DFT results

Q: What does r²SCAN give for tetragonal Sr$_{8}$Fe$_{8}$O$_{23}$ (I4/mmm) (remark: the magnetic order is undecided)?
A: The net moment is 0.41 μB per atom.

Task: estimate the r2SCAN+rVV10 result for tetragonal K$_{3}$TlNbO$_{3}$F$_{3}$ (I4mm).
Answer: net moment 0.00 μB per atom

Task: estimate the r2SCAN+U+rVV10 result for triclinic CuCrO$_{4}$ (P$\bar{1}$) (remark: the magnetic order is undecided).
Answer: net moment 0.06 μB per atom

Task: estimate the r2SCAN+rVV10 result for orthorhombic GaAl$_{4}$Sb$_{5}$ (Cmc2$_{1}$).
Answer: net moment 0.00 μB per atom

Q: What does r²SCAN give for orthorhombic Cd$_{2}$SiS$_{4}$ (Fddd)?
A: The net moment is 0.00 μB per atom.

Task: estimate the r2SCAN+rVV10 result for NbPdTe5 (Cmcm).
Answer: net moment 0.00 μB per atom

Task: estimate the HSE result for tetragonal GaPaO$_{4}$ (I4$_{1}$/a).
Answer: net moment 0.00 μB per atom

Q: What does r2SCAN+rVV10 give for orthorhombic Hg$_{2}$CdS$_{3}$ (Cmc2$_{1}$)?
A: The net moment is 0.00 μB per atom.

Q: What does r2SCAN+rVV10 give for rhombohedral Li$_{2}$TiCl$_{6}$ (R$\bar{3}$)?
A: The net moment is 0.00 μB per atom.

Task: estimate the r²SCAN result for rhombohedral Sr$_{2}$La$_{2}$O$_{5}$ (R$\bar{3}$m).
Answer: net moment 0.00 μB per atom

Task: estimate the r²SCAN result for tetragonal Th$_{3}$Te (P4/nmm).
Answer: net moment 0.00 μB per atom

Q: What does r²SCAN give for Ga2Ti3O8 (R-3m) (remark: the magnetic order is undecided)?
A: The net moment is 0.08 μB per atom.

Q: What does r²SCAN give for hexagonal KB$_{2}$C$_{4}$N$_{2}$ (P$\bar{6}$m2)?
A: The net moment is 0.00 μB per atom.

Task: estimate the r²SCAN result for trigonal Sc$_{2}$HfN$_{3}$ (P$\bar{3}$m1).
Answer: net moment 0.00 μB per atom

Task: estimate the r²SCAN result for tetragonal AgCu$_{2}$TaTe$_{2}$S$_{2}$ (I$\bar{4}$m2).
Answer: net moment 0.00 μB per atom

Task: estimate the r2SCAN+rVV10 result for monoclinic SrSiN$_{2}$ (P2$_{1}$/c).
Answer: net moment 0.00 μB per atom

Q: What does r²SCAN give for orthorhombic Sc$_{4}$GeS$_{3}$ (Pnnm)?
A: The net moment is 0.00 μB per atom.

Q: What does r2SCAN+U give for Ca4Ni4MoO3(PO4)(P2O7)3 (P1)?
A: The net moment is 0.02 μB per atom.

Q: What does r2SCAN+rVV10 give for Ca2TeSe (Fd-3m)?
A: The net moment is 0.00 μB per atom.

Q: What does r2SCAN+U give for monoclinic MnTi$_{3}$O$_{8}$ (P2)?
A: The net moment is 0.00 μB per atom.

Task: estimate the r²SCAN result for CdAu2O4 (Fddd).
Answer: net moment 0.00 μB per atom

Task: estimate the r2SCAN+rVV10 result for triclinic Mg$_{3}$Si$_{4}$O$_{10}$(O$_{2}$) (P$\bar{1}$).
Answer: net moment 0.00 μB per atom

Task: estimate the r²SCAN result for Y2GaRhW2O12 (P21).
Answer: net moment 0.00 μB per atom

Q: What does HSE give for trigonal BaNb$_{2}$O$_{6}$ (P$\bar{3}$c1)?
A: The net moment is 0.00 μB per atom.